Calculated properties

1. interfacial N dangling bond backed by two Si and one Ga, with F added, in Si<sub>3</sub>N<sub>4</sub> on the polar faces of Al<sub>0.25</sub>Ga<sub>0.75</sub>N, 1.1 Å into the amorphous Si3N4 from interface 1, the metal face, (0001), of Al0.25Ga0.75N against Si3N4: DFT-HSE06 (remark: one site in one model; a lower structure may be missing; the passivant doesn't stay bonded at the defect; the defect moves or rebonds away from this site; a nearby site is lower; a lower state of another sort isn't counted; this method missed its lab check) (0/-1) charge transition level above the VBM of Al<sub>0.25</sub>Ga<sub>0.75</sub>N 1.28 eV